cubic BAs in F-43m, interstitial H, net spin 0 μB at charge +1 and 1 μB at charge 0 by DD-r2SCAN (remark: such values missed their lab check) -> vertical PL energy, conduction band electron captured by the defect at q = +1 1.04 eV, vertical optical ionization energy, electron to the conduction band, initial charge state 0 1.50 eV, vertical transition energy for radiative hole capture, initial charge state 0 0.38 eV, E_abs for hole photoemission to the valence band from q = +1 (vertical) 0.84 eV
hexagonal La2O3 in P-3m1, aluminum substituting for lanthanum paired with germanium substituting for lanthanum, charge -1, C1 but nearly Cs symmetry, local vibrational mode: the 3rd highest of 4, mainly a stretch of O-Al by r2SCAN meta-GGA -> squared amplitude of the normalised mass-weighted eigenvector on one O atom at a distance of 1.81 Å from the defect Al 0.42, squared amplitude of the normalised mass-weighted eigenvector on one O atom at a distance of 1.83 Å from the defect Al 0.26, mode kinetic energy fraction on the defect Al 0.23, squared amplitude of the normalised mass-weighted eigenvector on one O atom at a distance of 1.77 Å from the defect Al 0.03, tilt of the defect Al atom's oscillation direction away from the c-axis 68 degrees
protonolysis reaction ZrCl4 + CH3C(O)OH → Zr(CH3C(O)O)Cl3 + HCl in the gas phase by ωB97X-D3(BJ) -> length of the newly formed Zr–O bond in the first product 2.15 Å, Mayer bond order of the new Zr-O bond in the first product 1.09, Hirshfeld charge of Zr in the first product 0.66 e, H–Cl internuclear separation for the new bond in the second-listed product 1.28 Å, Mayer bond index for the H-Cl bond formed in the second product 0.99
Na2Si2O5 (amorphous), one He atom, site of lowest insertion energy in one supercell, nearest atom of the unperturbed glass 2.51 Å from its center, tightest contact He–Na 2.54 Å by rev-vdW-DF2 on r2SCAN+rVV10 geometries (remark: not checked against measurements; a learned potential made the glass) -> insertion energy (from the gas phase, negative when bound) -0.01 eV